Computed values

| compound | space group | functional | result | measured |
|---|---|---|---|---|
| PuH2Cl6 | C2/c | r2SCAN+rVV10 shifted to the HSE06 gap | static refractive index n(0) 1.79; electronic contribution to the dielectric constant 3.21; real refractive index (589 nm) 1.87; optical birefringence (λ → ∞) 0.104; birefringence Δn at 589 nm 0.147; E_onset (direct absorption, α = 1/μm) 2.48 eV | - |
| Li3Y3USe8 | R-3m, #166 | r2SCAN+rVV10 shifted to the HSE06 gap | static refractive index n(0) 2.39; electronic contribution to the dielectric constant 5.72; real refractive index (589 nm) 2.55; optical birefringence (λ → ∞) 0.138; birefringence Δn at 589 nm 0.218; E_onset (direct absorption, α = 1/μm) 2.32 eV | - |
| CsP7 | Pbcm, #57 | r2SCAN+rVV10 shifted to the HSE06 gap | static refractive index n(0) 2.60; electronic contribution to the dielectric constant 6.78; real refractive index (589 nm) 2.83; optical birefringence (λ → ∞) 0.189; birefringence Δn at 589 nm 0.306; E_onset (direct absorption, α = 1/μm) 2.69 eV | - |
| MnSiF6 | P21/c, #14 | r2SCAN+U shifted to the HSE06 gap | static refractive index n(0) 1.40; electronic contribution to the dielectric constant 1.96; real refractive index (589 nm) 1.41; optical birefringence (λ → ∞) 0.001; birefringence Δn at 589 nm 0.001; ν_d 110 | - |
| Rb2MgZr2Se6 | C2/m | r2SCAN+rVV10 shifted to the HSE06 gap | static refractive index n(0) 2.52; electronic contribution to the dielectric constant 6.36; real refractive index (589 nm) 2.92; optical birefringence (λ → ∞) 0.284; birefringence Δn at 589 nm 0.584; E_onset (direct absorption, α = 1/μm) 2.45 eV | - |
| C2H6ClN5 | P212121 | r2SCAN+rVV10 shifted to the HSE06 gap | static refractive index n(0) 1.73; electronic contribution to the dielectric constant 2.98; real refractive index (589 nm) 1.76; optical birefringence (λ → ∞) 0.238; birefringence Δn at 589 nm 0.262; ν_d 32 | - |
| K2SeCl2F4 | I4/mmm | r2SCAN shifted to the HSE06 gap | static refractive index n(0) 1.81; electronic contribution to the dielectric constant 3.28; real refractive index (589 nm) 1.90; optical birefringence (λ → ∞) 0.432; birefringence Δn at 589 nm 0.581; E_onset (direct absorption, α = 1/μm) 3.74 eV | - |
| TlVHCl6 | P1, #1 | r2SCAN+U+rVV10 shifted to the HSE06 gap | static refractive index n(0) 1.95; electronic contribution to the dielectric constant 3.79; real refractive index (589 nm) 2.05; optical birefringence (λ → ∞) 0.057; birefringence Δn at 589 nm 0.078; E_onset (direct absorption, α = 1/μm) 2.43 eV | - |
| Ag5SbS4Cl2 | Amm2, #38 | r2SCAN shifted to the HSE06 gap | static refractive index n(0) 2.47; electronic contribution to the dielectric constant 6.11; real refractive index (589 nm) 2.87; optical birefringence (λ → ∞) 0.066; birefringence Δn at 589 nm 0.097; E_onset (direct absorption, α = 1/μm) 1.97 eV | - |
| CrNbVO6 | P42nm, #102 | r2SCAN+U shifted to the HSE06 gap | static refractive index n(0) 2.51; electronic contribution to the dielectric constant 6.32; real refractive index (589 nm) 2.74; optical birefringence (λ → ∞) 0.067; birefringence Δn at 589 nm 0.062; E_onset (direct absorption, α = 1/μm) 2.46 eV | - |
| MnF5 | Pbcm, #57 | r2SCAN+U+rVV10 shifted to the HSE06 gap | static refractive index n(0) 1.91; electronic contribution to the dielectric constant 3.64; real refractive index (589 nm) 2.11; optical birefringence (λ → ∞) 0.186; birefringence Δn at 589 nm 0.239; E_onset (direct absorption, α = 1/μm) 2.28 eV | - |
| AlPoBr | P21/c, #14 | r2SCAN+rVV10 shifted to the HSE06 gap | static refractive index n(0) 2.37; electronic contribution to the dielectric constant 5.64; real refractive index (589 nm) 2.55; optical birefringence (λ → ∞) 0.174; birefringence Δn at 589 nm 0.260; ν_d 10 | - |
| BaCaPCl | R3m, #160 | r2SCAN+rVV10 shifted to the HSE06 gap | static refractive index n(0) 2.30; electronic contribution to the dielectric constant 5.31; real refractive index (589 nm) 2.67; optical birefringence (λ → ∞) 0.034; birefringence Δn at 589 nm 0.180; E_onset (direct absorption, α = 1/μm) 2.17 eV | - |
| FrCoAlF6 | Imma | r2SCAN+U shifted to the HSE06 gap | static refractive index n(0) 1.50; electronic contribution to the dielectric constant 2.25; real refractive index (589 nm) 1.51; optical birefringence (λ → ∞) 0.009; birefringence Δn at 589 nm 0.010; ν_d 91 | - |
| Rb2Mg(SO4)2·6H2O | P21/c, #14 | r2SCAN shifted to the HSE06 gap | static refractive index n(0) 1.49; electronic contribution to the dielectric constant 2.22; real refractive index (589 nm) 1.50; optical birefringence (λ → ∞) 0.010; birefringence Δn at 589 nm 0.011; ν_d 86 | refractive index = 1.467 (monoclinic, least principal value) |
| K2PuSi2O6 | R-3m, #166 | r2SCAN shifted to the HSE06 gap | static refractive index n(0) 1.83; electronic contribution to the dielectric constant 3.35; real refractive index (589 nm) 1.91; optical birefringence (λ → ∞) 0.014; birefringence Δn at 589 nm 0.025; ν_d 11 | - |
| Ce5Gd2O13 | R3m, #160 | r2SCAN shifted to the HSE06 gap | static refractive index n(0) 2.29; electronic contribution to the dielectric constant 5.25; real refractive index (589 nm) 2.41; optical birefringence (λ → ∞) 0.008; birefringence Δn at 589 nm 0.004; ν_d 13 | - |
| K2MgHF3 | Immm, #71 | r2SCAN shifted to the HSE06 gap | static refractive index n(0) 1.46; electronic contribution to the dielectric constant 2.12; real refractive index (589 nm) 1.46; optical birefringence (λ → ∞) 0.011; birefringence Δn at 589 nm 0.012; ν_d 70 | - |
| HgTcF6 | C2/m, #12 | r2SCAN+rVV10 shifted to the HSE06 gap | static refractive index n(0) 1.74; electronic contribution to the dielectric constant 3.03; real refractive index (589 nm) 1.78; optical birefringence (λ → ∞) 0.166; birefringence Δn at 589 nm 0.196; ν_d 26 | - |
| K2Pa2NpSe6 | C2/m, #12 | r2SCAN+rVV10 shifted to the HSE06 gap | static refractive index n(0) 3.13; electronic contribution to the dielectric constant 9.78; real refractive index (589 nm) 2.54; optical birefringence (λ → ∞) 1.298; birefringence Δn at 589 nm 0.526; E_onset (direct absorption, α = 1/μm) 0.39 eV | - |
| RbNaZnBr4 | P21/m, #11 | r2SCAN+rVV10 shifted to the HSE06 gap | static refractive index n(0) 1.74; electronic contribution to the dielectric constant 3.02; real refractive index (589 nm) 1.77; optical birefringence (λ → ∞) 0.012; birefringence Δn at 589 nm 0.012; ν_d 34 | - |
| Te2Se | P63mc, #186 | r2SCAN shifted to the HSE06 gap+SOC | static refractive index n(0) 5.57; electronic contribution to the dielectric constant 31.0; real refractive index (589 nm) 5.96; optical birefringence (λ → ∞) 0.567; birefringence Δn at 589 nm 1.159; E_onset (direct absorption, α = 1/μm) 0.66 eV | - |
| V2O5 | C2/m, #12 | r2SCAN shifted to the HSE06 gap | static refractive index n(0) 2.23; electronic contribution to the dielectric constant 4.95; real refractive index (589 nm) 2.33; optical birefringence (λ → ∞) 0.154; birefringence Δn at 589 nm 0.159; ν_d 15 | V2O5 (Pmmn): refractive index = 2.42, electronic permittivity = 4 |
| SnReF6 | Fm-3m, #225 | r2SCAN shifted to the HSE06 gap | static refractive index n(0) 1.58; electronic contribution to the dielectric constant 2.48; real refractive index (589 nm) 1.60; ν_d 32; E_onset (direct absorption, α = 1/μm) 4.22 eV; calculated absorption onset relative to the band gap 0.09 eV | - |
| K2Li2CeSe4 | C2/m, #12 | r2SCAN+rVV10 shifted to the HSE06 gap | static refractive index n(0) 2.30; electronic contribution to the dielectric constant 5.29; real refractive index (589 nm) 2.69; optical birefringence (λ → ∞) 0.141; birefringence Δn at 589 nm 0.360; E_onset (direct absorption, α = 1/μm) 2.21 eV | - |
| Fr2NpI6 | Fm-3m, #225 | r2SCAN+rVV10 shifted to the HSE06 gap | static refractive index n(0) 2.05; electronic contribution to the dielectric constant 4.20; real refractive index (589 nm) 2.23; E_onset (direct absorption, α = 1/μm) 2.24 eV; calculated absorption onset relative to the band gap 0.09 eV; E_onset (direct absorption, α = 10/μm) 2.85 eV | - |
| MnZrS4 | P2/m | r2SCAN+rVV10 shifted to the HSE06 gap | static refractive index n(0) 3.43; electronic contribution to the dielectric constant 11.8; real refractive index (589 nm) 3.85; optical birefringence (λ → ∞) 0.704; birefringence Δn at 589 nm 0.867; E_onset (direct absorption, α = 1/μm) 1.20 eV | - |
| Li3SrOsN3 | R-3, #148 | r2SCAN shifted to the HSE06 gap | static refractive index n(0) 3.20; electronic contribution to the dielectric constant 10.3; real refractive index (589 nm) 2.74; optical birefringence (λ → ∞) 0.327; birefringence Δn at 589 nm 0.333; E_onset (direct absorption, α = 1/μm) 0.97 eV | - |
| Zn2TeSe | I-42d, #122 | r2SCAN+rVV10 shifted to the HSE06 gap | static refractive index n(0) 2.62; electronic contribution to the dielectric constant 6.86; real refractive index (589 nm) 2.85; optical birefringence (λ → ∞) 0.003; birefringence Δn at 589 nm 0.012; E_onset (direct absorption, α = 1/μm) 2.36 eV | - |
| Ca3Ge3Mo2O12 | Ia-3d, #230 | r2SCAN+U shifted to the HSE06 gap | static refractive index n(0) 1.95; electronic contribution to the dielectric constant 3.79; real refractive index (589 nm) 1.99; E_onset (direct absorption, α = 1/μm) 3.52 eV; calculated absorption onset relative to the band gap 0.82 eV; E_onset (direct absorption, α = 10/μm) 5.28 eV | - |
| Ca2LaCu2GaO7 | P1, #1 | r2SCAN shifted to the HSE06 gap | static refractive index n(0) 2.16; electronic contribution to the dielectric constant 4.66; real refractive index (589 nm) 2.30; optical birefringence (λ → ∞) 0.348; birefringence Δn at 589 nm 0.493; E_onset (direct absorption, α = 1/μm) 3.06 eV | - |
| KNdPdO3 | C2/m | r2SCAN shifted to the HSE06 gap | static refractive index n(0) 2.15; electronic contribution to the dielectric constant 4.61; real refractive index (589 nm) 2.25; optical birefringence (λ → ∞) 0.288; birefringence Δn at 589 nm 0.381; E_onset (direct absorption, α = 1/μm) 2.97 eV | - |